The initial uptake of MoCl5 after the inhibitor (dimethylamino)trimethylsilane (100 Pa; a layer with a one-molecule gap in each cell wherever it stays) on a-Si₃N₄ (4.3 NH₂/nm², 4.3 NH/nm²) vs. a-SiO₂ (4.1 OH/nm²) (precursor at 10 Pa) was studied in transition-state theory on optB88-vdW//r2SCAN+rVV10 (no better than guessing on published processes) (remark: r2SCAN+rVV10 missed its lab check on sticking probabilities; first steps on ideal surfaces, not a film's selectivity; one patch of a glass that a learned potential made; the slab has a lower form; this approach missed its lab check on selectivity), where its log10 of the uptake rate ratio of Si₃N₄ to SiO₂ at 250 °C equals 5.6.